According to rSCAN, monoclinic Ba2BiSbO6 (remark: doubtful: it includes the strain energy of another functional's geometry) has a ΔE_mix vs. C2/m BaBiO3 and C2/m BaSbO3 of -141.6 meV/atom. At the DFT (PBEsol) level, a (10-10) slab of Hf3Cu4Si2 (space group P-62m, no. 189) (slab thickness = 16.2 Å) shows a mean density of states in a window of roughly ±0.2 eV centred on EF of 0.489 states/eV per atom. According to HSEsol+SOC, the (110) surface of BiSO3F (space group P21/m) (7.6 Å film) has a valence band maximum below the vacuum level of 7.22 eV. According to vdW-DF2, neutral C in an interstitial position (C_{i}) in TaFePt14 (space group P4/mmm, no. 123) (supercell of 32 atoms) has a mean density of states in a window of roughly ±0.4 eV centred on EF of 0.915 states/eV per atom, a spin polarization around the Fermi energy of -7.58 %, a net spin magnetisation per cell of 8.306 μ_B and a largest atomic spin magnetic moment of 3.040 μ_B. According to DFT (PBEsol), a (10-10) slab of Y4Zn3Sn (space group R-3m, no. 166) (slab thickness = 5.8 Å) has a mean density of states in a window of roughly ±0.2 eV centred on EF of 1.036 states/eV per atom. According to DFT (PBEsol), the (11-20) surface of CsGeSbBr6 (space group P312) (10.8 Å film) has a valence band maximum below the vacuum level of 6.18 eV. According to PET-MAD-S 1.6 (machine-learned potential), a neutral Zn-on-La antisite defect (Zn_{La}) in La2PtZn3Ga4 (space group P-4m2, no. 115) (30-atom supercell, elemental reference states) has a defect formation energy of 3.69 eV. At the hybrid DFT (HSE06) level, the (100) surface of Ag2CdSiTe4 (space group I-42m) (15.7 Å film) shows a γ_surf of 0.43 J/m^2. According to rVV10, a neutral Ru vacancy in CrRuFeGe (space group R3m) (32-atom cell) (remark: doubtful) has a net spin magnetisation per cell of 0.434 μ_B and a largest atomic spin magnetic moment of 1.925 μ_B. At the HISS level, a (11-20) slab of Cd2Hg2SSe3 (space group P3m1, no. 156) (slab thickness = 10.7 Å) shows a calculated electronic band gap of 2.03 eV. According to hybrid DFT (HSE06), the (100) surface of SrPd2ZnAl (space group I-4m2) (8.3 Å film) has a mean density of states in a window of roughly ±0.2 eV centred on EF of 0.411 states/eV per atom. At the MS0 level, a neutral Mo vacancy in Ta3MoC2 (space group P3m1) (24-atom cell, from the pure elements) (remark: doubtful: it includes the strain energy of another functional's geometry) shows a defect formation energy of 4.04 eV.